formula & space group & theory & formation energy [eV/atom] \\
\hline
PtY$_8$Sb$_3$Te$_4$ & R$\bar{3}$m & r2SCAN+rVV10 & -1.5 \\
Ag$_4$Te$_2$SeS$_5$ & Amm2 & r2SCAN+rVV10 & 0.0 \\
PdNb$_2$Ta & Cmmm & DFT (r2SCAN) & -0.2 \\
AlPt$_3$Ca$_3$ & Cmcm & DFT (r2SCAN) & -1.0 \\
OsSr$_2$O$_6$ & P2$_1$/c & DFT (r2SCAN) & -2.1 \\
MnZnCdTe$_3$ & Imm2 & r2SCAN+rVV10 & -0.5 \\
In$_3$TiZr$_2$ & Cmmm & DFT (r2SCAN) & -0.4 \\
Al$_3$Ag$_2$Ca$_2$ & C2/m & DFT (r2SCAN) & -0.3 \\